Computed values

r2SCAN gives Li3NbO4 (space group Cmcm) a bulk modulus of 61 GPa. r2SCAN gives YAuIn (space group F-43m) a bulk modulus of 82 GPa. PBE gives ZrGe (space group Pnma) a bulk modulus of 124 GPa. Experiment gives BeF2 (amorphous) a bulk modulus of 19 GPa (adiabatic). r2SCAN gives β-tridymite-type BeF$_{2}$ a bulk modulus of 73 GPa. PBE gives YCuBeSi2 (space group I-4m2) a bulk modulus of 112 GPa. When ZrCu (amorphous) is measured, the bulk modulus is 101.2 GPa (metallic glass). r2SCAN predicts that CsCl-type ZrCu has a bulk modulus of 126 GPa. r2SCAN+U gives Ba2HfMoO6 (space group I4/mmm) a bulk modulus of 173 GPa. r2SCAN+U gives CoPt2IrO6 (space group Imma) a bulk modulus of 220 GPa. r2SCAN gives Mg4Ir4GaP (space group C2) a bulk modulus of 121 GPa. r2SCAN gives tetragonal V$_{2}$CoB$_{2}$H (space group P4/mbm) a bulk modulus of 277 GPa. r2SCAN predicts that orthorhombic OsTeSe (space group Pmn2$_{1}$) has a bulk modulus of 140 GPa. r2SCAN gives tetragonal Gd$_{2}$Ni$_{2}$Pb (space group P4/mbm) a bulk modulus of 83 GPa. r2SCAN predicts that orthorhombic W$_{2}$Co$_{2}$SiP (space group Cmcm) has a bulk modulus of 305 GPa. r2SCAN gives hexagonal ordered Hf$_{0.5}$Zr$_{0.5}$S (space group P-6m2) (no spin) a bulk modulus of 153 GPa. r2SCAN+rVV10 gives Ti3Ni3Sb4 (space group I-43d) a bulk modulus of 127 GPa. r2SCAN predicts that tetragonal HfV$_{2}$Ga$_{4}$ (space group I4/mmm) has a bulk modulus of 149 GPa.